Task: estimate the r²SCAN result for a V_O–2H complex near the a-Al2O3/bixbyite In2O3(001) interface (depth into In2O3 (bixbyite) from interface 1: 0.0 Å) (remark: one site in one model; the passivant doesn't stay bonded at the defect; a nearby site is lower; a lower state of another sort isn't counted; its depth differs with its charge; the same calculation in HSE06 missed its lab check).
Answer: position of the +4/+2 defect level above the bixbyite In2O3 valence band maximum 0.57 eV